First-principles data

r²SCAN predicts that a neutral Zr vacancy (site 3 of 3) in Zr8CO3 [C2/m] (36-atom cell) has a mean radial displacement of the defect's first coordination shell (positive outward) of 0.131 Å and a maximum host-atom displacement of 0.184 Å.
r²SCAN gives the (100) face of orthorhombic GeSiCSn [Pmm2, orthorhombic] (16.2 Å film) (remark: doubtful) a work function Φ of 4.82 eV.